Simulation summary

We ran RPA@r2SCAN on hexagonal Ta2Ti (P63/mmc) (remark: doubtful: the cell and its end members may not have kept one structure) and found that its energy of mixing from Ti and Ta in the P6/mmm structure is 8.826 meV/atom.